First-principles data

r2SCAN meta-GGA predicts that trigonal BeGa2Ti3 in P-3m1, trigonal (remark: doubtful: the cell and its end members may not have kept one structure) has a BeTi–GaTi mixing energy (Pm-3m endmembers as reference) of 0.963 meV per atom.